Calculated properties

We ran HSE06 on Y on Zr's site next to interstitial H in HfZrO4 (space group Pc) (polar orthorhombic phase, Hf and Zr in alternate (001) planes, charge -1, spin 1/2, about C1 symmetry, nucleus: Zr with 7 O at 2.05 to 2.25 Å, 3.53 Å from the atom with the most spin) (remark: hardly checked against measurements for such a metal; this charge is never the stable one; much of the isotropic part may be the PAW potential's error; the isotropic part is numerically unsure by about 3 MHz; the orbital term is left out, and may be large; the isotropic part lacks core polarization) and found that its ⁹¹Zr principal hyperfine coupling constant of smallest magnitude is -9.50 MHz, its ⁹¹Zr hyperfine interaction tensor eigenvalue of second-largest magnitude is -11.6 MHz and its ⁹¹Zr hyperfine interaction tensor eigenvalue of greatest magnitude is -13.4 MHz.

We ran HSE06 on the Nb(Zr)-Hf(Zr) associate in monoclinic zirconium oxide (charge -1, spin 1, about C1 symmetry, nucleus: Zr with 7 O at 2.07 to 2.26 Å, 3.43 Å from the atom with the most spin) (remark: hardly checked against measurements for such a metal; the isotropic part is numerically unsure by about 3 MHz; the isotropic part lacks core polarization) and found that its ⁹¹Zr principal hyperfine coupling constant of smallest magnitude is -3.04 MHz, its ⁹¹Zr hyperfine interaction tensor eigenvalue of second-largest magnitude is -3.53 MHz and its ⁹¹Zr hyperfine interaction tensor eigenvalue of greatest magnitude is -3.81 MHz.